Simulation summary

Task: estimate the scalar-relativistic PBE0 result for an isolated pair of neutral Y and Zr atoms (lowest electronic state found, relative to the separate atoms) (remark: not checked against measurements).
Answer: pair potential V(r) at r = 0.7 Å 771.3 eV, pair potential V(r) at r = 0.8 Å 485.9 eV, pair potential V(r) at r = 0.9 Å 311.4 eV, pair potential V(r) at r = 1 Å 200.7 eV, pair potential V(r) at r = 1.1 Å 130.4 eV and pair potential V(r) at r = 1.2 Å 84.33 eV

Task: estimate the LAK on r2SCAN geometries result for a Ga atom (bonded to 4 O; 3.13 Å from the defect) at an O vacancy (charge 0; the missing O was bonded to 2 In and 1 Ga; nearest metals In at 2.4 Å, In at 2.5 Å, Ga at 3.1 Å, Ga at 3.4 Å and In at 3.5 Å) in amorphous InGaZnO4 of low density (5.24 g/cm³) (remark: such values missed their lab check; a learned potential made the glass; the sign means little, as η is near 1).
Answer: C_Q(⁷¹Ga) -14.6 MHz

Q: What does rev-vdW-DF2//r2SCAN+rVV10 give for the reaction [C4H10O3Si]H* + HfCl4 → [C4H10O3Si]HfCl3* + HCl at a full inhibitor layer of butyltrihydroxysilane (bound by Si(nBu)(OH)3 + NH2* → SiC4H11O3* + NH3; 3.4 per nm²), less one molecule per cell, on a-Si3N4 slab terminated by NH2 (4.3 nm⁻²) and NH (4.3 nm⁻²) (1.16 nm² periodic slab model) (remark: not checked against measurements; its edge-sharing tetrahedra may be unusually reactive; one patch of a glass that a learned potential made; the reference layer relaxed to a lower form; the slab has a lower form)?
A: The ΔE_rxn (separated reactants → adsorbed products) is -0.75 eV and the overall reaction energy, separated reactants to separated products is -0.42 eV.

Q: What does DFT (r2SCAN) give for a Zn atom (bonded to 4 O at 1.94 to 2.47 Å) in non-crystalline Ga-Zn oxide of metal composition Ga:Zn = 1:2 (pristine, quenched model 2) (remark: such values missed their lab check; a learned potential made the glass)?
A: The ⁶⁷Zn NQCC (C_Q) is 38.9 MHz and the quadrupole asymmetry parameter η is 0.68.

Task: estimate the PBEsol (partly with r2SCAN force constants) + T-matrix and Boltzmann transport result for substitutional chromium (Cr(Si)) in Si-I (charge q = 0, 2S = 2, n_def = 1×10²⁰ cm⁻³) (remark: the same calculation in r2SCAN missed its lab check; leaves out scattering by the defect's spin or reorientation; from a small supercell, whose images affect the defect strongly).
Answer: mean rate of pure mass-difference scattering of phonons by defects at 1 THz 0.025 ns⁻¹, mean rate of pure mass-difference scattering of phonons by defects at 1.5 THz 0.15 ns⁻¹, mean rate of pure mass-difference scattering of phonons by defects at 2 THz 0.61 ns⁻¹, mean rate of pure mass-difference scattering of phonons by defects at 3 THz 13 ns⁻¹, mean rate of pure mass-difference scattering of phonons by defects at 4 THz 30 ns⁻¹ and mean rate of pure mass-difference scattering of phonons by defects at 6 THz 18 ns⁻¹

Task: estimate the r2SCAN + T-matrix and Boltzmann transport result for niobium incorporated on the indium sublattice (Nb(In)) in zinc-blende InP in F-43m (charge q = 0, 2S = 2, n_def = 1×10²⁰ cm⁻³) (remark: this method missed its lab check; leaves out scattering by the defect's spin or reorientation).
Answer: mean rate of pure mass-difference scattering of phonons by defects at 0.5 THz 0.0019 ns⁻¹, mean rate of pure mass-difference scattering of phonons by defects at 1 THz 0.041 ns⁻¹, mean rate of pure mass-difference scattering of phonons by defects at 1.5 THz 0.42 ns⁻¹, mean rate of pure mass-difference scattering of phonons by defects at 2 THz 3.4 ns⁻¹ and mean rate of pure mass-difference scattering of phonons by defects at 3 THz 8.5 ns⁻¹

Q: What does PBE0-D3(BJ)//ωB97X-D3(BJ) give for gaseous Zn(NMe2)2 (name: bis(dimethylamido)zinc) (remark: not checked against measurements)?
A: The first vertical ionization energy is 7.32 eV and the AIE is 7.01 eV.

Q: What does DFT (r2SCAN) give for Be-doped wurtzite ZnO with Be on 50% of cation sites (stress-free, Zn24Be24O48 SQS supercell, one configuration) (remark: not checked against measurements)?
A: The piezoelectrically stiffened longitudinal sound velocity along the c axis is 7.46 km s⁻¹.

Q: What does transition-state theory on r2SCAN+rVV10 give for bis(acetylacetonato)dicarbonylruthenium adsorbed on a full inhibitor layer of aniline (bound by aniline → C6H6N* + ½ H2; 1.9 per nm²) on clean ruthenium (0001) surface (1.57 nm² periodic slab model) (remark: not checked against measurements; with estimated vibrations)?
A: The Arrhenius activation energy for molecular desorption (250 °C) is 2.73 eV, the log₁₀ of the Arrhenius prefactor for desorption of the intact molecule, in s⁻¹, at 250 °C is 20.4, the log10(k_des/s⁻¹) for molecular desorption at 150 °C is -12.2, the log10(k_des/s⁻¹) for molecular desorption at 250 °C is -5.9 and the log10(k_des/s⁻¹) for molecular desorption at 350 °C is -1.7.

Q: What does PBE0-D3(BJ)//ωB97X-D3(BJ) give for the gas-phase dissociative electron attachment e⁻ + GeCpMe3 → GeCpMe2⁻ (rearranged) + CH3 (remark: not checked against measurements)?
A: The 0 K thermochemical limit for the reaction is 1.65 eV.

Q: What does DFT (r2SCAN) give for the Rh vacancy on the Rh/Si-terminated (010) surface of MnP-type RhSi (non-reconstructed surface) (remark: not checked against measurements; a lower path may exist)?
A: The Vineyard attempt frequency across [100] is 170 THz and the imaginary frequency of the transition state across [100] (absolute value) is 2.8 THz.

Q: What does binary-encounter-Bethe (BEB) theory on Hartree-Fock orbitals with an ωB97M-V threshold give for gaseous Fe(OAc)2 (name: bis(acetato)iron) (remark: not checked against measurements; Hartree-Fock's electronic state may differ from DFT's)?
A: The total electron-impact ionization cross section at the peak is 15.9 Å² and the energy of the electron-impact ionisation cross-section maximum is 97 eV.

Task: estimate the PBEsol on r2SCAN+rVV10 geometries result for a slab model of the tetragonal ZrO2 (100) surface (P42/nmc, free-standing, 8 cation layers) (hkl for a 3.6 × 3.6 × 5.2 Å cell, surface substitution of 1 × (2 N for 3 O) per 37 Å² cell per side) (remark: not checked against measurements).
Answer: ΔE_bulk of the parent phase relative to the m-phase (P21/c) 78.7 meV per cation

Q: What does DD-PBE0 on HSE06 geometries give for a vacancy of O next to interstitial H in hexagonal La2O3 in P-3m1 (charge -2, spin 3/2, on the O site with 4 La at a mean 2.39 Å, about C3v symmetry, nucleus: La with 6 O at 2.41 to 2.78 Å, with the most spin) (remark: the ground state is unsure)?
A: The atomic spin population (Voronoi partitioning) is 0.436 electrons.

Q: What does PBEsol ΔSCF on r2SCAN+rVV10 geometries give for a C atom (bonded to 2 H and 2 C; one of 2 alike) of intact adsorbed (benzene)(1,3-cyclohexadiene)ruthenium on adsorbate-free Mo(110) (θ = 0.89 nm⁻²) (remark: not checked against measurements; partly dissociated, with a bond stretched by over 18%; the hole is probably overscreened in this small cell; a charge-transfer final state, so the main line may lie higher)?
A: The core-level C 1s binding-energy shift (relative to C bonded to 2 H and 2 C in gaseous Ru(C6H6)(chd), after adding the adsorbate-free surface's work function) is 0.40 eV.

Q: What does ωB97M-V//ωB97X-D3(BJ) give for cleavage of free BFCl2⁺ into BFCl and Cl with the charge retained on the Cl fragment (remark: not checked against measurements)?
A: The D(0 K) is 6.52 eV.

Task: estimate the harmonic transition-state theory on optB88-vdW//rev-vdW-DF2 result for the reaction Ti(CH3CH(CH3)O)* + H* → Ti* + CH3CH(CH3)OH* on Si-terminated C54-TiSi2(111) (remark: the same calculation in rev-vdW-DF2 missed its lab check on barriers; the saddle is only one stage's, and another may be higher; DFT didn't follow the whole path).
Answer: 200 °C forward rate constant per site at unit coverages, log10(k/s⁻¹) -8.7, 300 °C forward rate constant per site at unit coverages, log10(k/s⁻¹) -4.9, 400 °C forward rate constant per site at unit coverages, log10(k/s⁻¹) -2.2 and common logarithm of the rate constant of the back reaction in s⁻¹ per site, at 300 °C and unit coverages 11.7

Task: estimate the LAK on r2SCAN geometries result for an In atom (neighbours O at 2.05, 2.07, 2.23 and 2.52 Å; nearest metal Ga at 2.96 Å; 2.4 Å from the defect) with the most spin in its sphere at an O vacancy holding one H (charge 0; as H on metal; the missing O was bonded to 2 In, 1 Ga and 1 Zn; nearest metals Ga at 1.9 Å, In at 2.4 Å, Zn at 2.5 Å, In at 2.6 Å and In at 3.6 Å) in non-crystalline In–Ga–Zn oxide with [In]:[Ga]:[Zn] = 3:2:1 (remark: a learned potential made the glass; it may ionize in a larger cell; this form is never the stable one in HSE06).
Answer: s-orbital spin population in the atom's PAW sphere 0.173 electrons, α minus β p-electron population in the atom's PAW sphere 0.108 electrons and l = 2 spin population in the atom's PAW augmentation sphere -0.003 electrons

Q: What does PBE0-D3(BJ)//ωB97X-D3(BJ) give for gaseous IrF4 (name: iridium tetrafluoride) (remark: not checked against measurements; a ground state's spin is unsure)?
A: The AIE is 12.02 eV.

Q: What does PBEsol ΔSCF on r2SCAN+rVV10 geometries give for a Ru atom (bonded to 4 O) of intact adsorbed RuO4 on TiN(111) with a complete O monolayer at the would-be N positions and 1/3 ML of H bound to O (θ = 1.08 nm⁻²) (remark: its lab check passed, but had no case like this; an idealized termination; partly dissociated, with a bond stretched by over 18%; its calibration, in a metal, may not carry over; a bond of the surface opens; less sure for a transition metal in a compound)?
A: The binding energy Eb of the ruthenium 3d5/2 level with respect to the Fermi energy after calibration to one experimental line is 281.45 eV.

Task: estimate the rev-vdW-DF2//r2SCAN+rVV10 result for atomic O adsorbed on hydroxylated monoclinic HfO2(-111), with 2.3 terminal OH and 2.3 bridging OH per nm² (coverage 0.76 per nm²) (remark: not checked against measurements).
Answer: adsorbate binding energy Eb (more negative = stronger binding) -2.84 eV and Ead referenced to 0.5 O2 0.24 eV

Task: estimate the CCSD(T)//ωB97X-D3(BJ) result for dissociative electron ionisation of an isolated GaHBr2 molecule into GaBr2⁺, atomic hydrogen and 2 outgoing electrons (remark: not checked against measurements).
Answer: 0 K thermochemical limit for the reaction 11.02 eV

Q: What does DFT (r2SCAN) give for an O atom (bonded to 3 In and 1 Zn; 3.25 Å from the defect) at an O vacancy (charge +2; the missing O was bonded to 2 In and 2 Zn; nearest metals In at 2.4 Å, Zn at 2.7 Å, In at 2.8 Å, Zn at 3.2 Å and In at 3.6 Å) in non-crystalline In–Ga–Zn oxide with [In]:[Ga]:[Zn] = 2:1:2 (remark: not checked against measurements; a learned potential made the glass; includes a lasting rearrangement of the glass; without the cell's charged background, about 0.2 eV higher per unit of positive charge; with the core hole its sign may differ)?
A: The initial-state ΔBE(O 1s) vs. the O mean in the defect-free film is -0.18 eV and the initial-state oxygen 1s core-electron binding energy minus that of the same atom without the defect is 0.24 eV.

Q: What does rev-vdW-DF2 give for the reaction Al(N(CH3)2)Cl* → Al(N(CH3)2)* + Cl* on Al-terminated θ-CuAl2(001) (remark: the surface itself rearranges)?
A: The r(Al···Cl) of the scissile bond in the transition structure is 4.05 Å, the abs(ν_imag) at the TS, rigid slab is 58 cm-1 and the zero-point vibrational energy correction to the forward reaction barrier is -0.02 eV.

Task: estimate the r2SCAN on r2SCAN+rVV10 geometries result for substitutional Nb on the Ti site at the (101)-oriented head-to-tail 90° domain wall of tetragonal PbTiO3 (q = +1, defect at (x, y, z) = (0.5, 0.5, 0.5) in the nonpolar parent cell, 1 defect/89 Å² of DW) (remark: not checked against measurements; the periodic cell distorts the wall's potential step; uncorrected for its images' field, which can attract the wall; a lower bound).
Answer: overall energy barrier for the domain wall to pass the defect, easier direction 0.119 eV and Ea for domain-wall motion past the defect (overall, hard direction) 0.172 eV

Task: estimate the a collision-limit estimate on ωB97M-V//PBE0-D3(BJ) result for the gas-phase reaction Ti(NMe2)(OiPr)3 → Ti(OiPr)3 + NMe2 (remark: not checked against measurements).
Answer: log10 k∞ (s⁻¹), upper bound, 200 °C -10.2, log10 k∞ (s⁻¹), upper bound, 300 °C -4.7 and log10 k∞ (s⁻¹), upper bound, 400 °C -0.9

Q: What does HSE06 (relaxed in HSE06) give for the F-for-O substitution in amorphous In-Zn oxide with 1 In to every 2 Zn (EF = EC, with ½F2 and ½O2 as reference states) (remark: a learned potential made the glass; not checked against measurements; the sites that gave a value needn't be typical; some sites trap no further electrons; some of its traps are shallow in r2SCAN, and may ionise in a larger cell)?
A: The σ of the defect formation energy E^f over all sampled sites for q = -1 is 0.61 eV.

Task: estimate the DFT (PBEsol) result for As on Si's site in α-MoSi2 in I4/mmm (remark: not checked against measurements).
Answer: lowest eigenvalue of the elastic dipole tensor (positive for lattice expansion) 0.9 eV, intermediate eigenvalue of the elastic dipole tensor (positive for lattice expansion) 4.7 eV and highest principal component of the elastic dipole tensor, P_max (positive for expansion of the host) 4.7 eV

Task: estimate the rev-vdW-DF2//r2SCAN+rVV10 result for the reaction O-H* + Ru(EtCp)2 → O-Ru(EtCp)* + EtCpH (first ligand exchange) on hydroxylated α-Al2O3(0001) with 15.3 bridging OH/nm² (1.37 nm² simulation cell) (remark: r2SCAN+rVV10 missed its lab check on barriers; includes a rearrangement after desorption).
Answer: effective energy barrier including the desorption step (largest climb from any state to any later state) 3.50 eV

Q: What does rev-vdW-DF2 give for a cluster of 4 Ta atoms on α-cristobalite SiO2(101) with 4.9 surface F per nm² (before reaction with the surface) (remark: the same calculation in r2SCAN+rVV10 missed its lab check; rests on an intact structure that is metastable against reacting with the surface)?
A: The energy of the heaped or upright form less the flat-lying form is -1.06 eV.

Q: What does r2SCAN+rVV10 give for Zr(NEtMe)4 adsorbed on Si0.5Ge0.5(100)-(2×1), with one H on each dimer atom (molecular adsorption, coverage 0.41 nm⁻²) (remark: one random arrangement of the alloy)?
A: The net atoms-in-molecules (Bader) charge on the adsorbate is -0.01 e and the vacuum level shift ΔE_vac due to adsorption is -0.15 eV.

Task: estimate the DFT (r2SCAN) result for ruthenium incorporated on the aluminum sublattice (Ru(Al)) in wurtzite AlN in P63mc (M_tot = 1 μ_B at q = 0, M_tot = 2 μ_B at q = -1) (remark: the spin is unsure; such values missed their lab check).
Answer: reorganization energy in charge state 0, from the optimized geometry of charge state -1 0.66 eV, Huang–Rhys factor in charge state 0, starting from the geometry of charge state -1 8.6, effective harmonic phonon energy of the q = 0 potential energy curve in the 0/-1 configuration coordinate diagram 67 meV, reorganization energy in charge state -1, from the optimized geometry of charge state 0 0.67 eV, Huang–Rhys factor in charge state -1, starting from the geometry of charge state 0 9.0 and effective harmonic phonon energy of the q = -1 potential energy curve in the 0/-1 configuration coordinate diagram 65 meV